Simulation summary

r2SCAN predicts that Zn$_6$HgO$_7$ (P6$_3$, No. 173) has a high-frequency dielectric constant ε$_∞$ (r2SCAN) of 5.82.
r2SCAN gives Al$_2$InSb$_3$ (P3m1, No. 156) a high-frequency dielectric constant ε$_∞$ (r2SCAN) of 11.30.
r2SCAN predicts that SnZn$_3$O$_2$F$_6$ (P2/m, No. 10) has a high-frequency dielectric constant ε$_∞$ (r2SCAN) of 2.82.
r2SCAN predicts that TaMg$_2$N$_3$ (C2/c, No. 15) has a high-frequency dielectric constant ε$_∞$ (r2SCAN) of 5.58.
r2SCAN predicts that MgCs$_2$GeTe$_2$Se$_2$ (P$\bar{4}$2$_1$m, No. 113) has a high-frequency dielectric constant ε$_∞$ (r2SCAN) of 5.25.
r2SCAN predicts that PdBa$_2$H$_4$ (Pnma, No. 62) has a high-frequency dielectric constant ε$_∞$ (r2SCAN) of 6.29.
r2SCAN gives Ba2LuH3O2 (Cccm) a high-frequency dielectric constant ε$_∞$ (r2SCAN) of 4.10.
r2SCAN predicts that Li7CuGa8Te16 (P-4) has a high-frequency dielectric constant ε$_∞$ (r2SCAN) of 7.21.